Computed values

According to AM05, InGa2BP4 in Pm (remark: doubtful: it includes the strain energy of another functional's geometry) has a ΔH_mix relative to Ga3BP4 (Pmm2) and In3BP4 (Pmm2) of 22.76 meV per atom.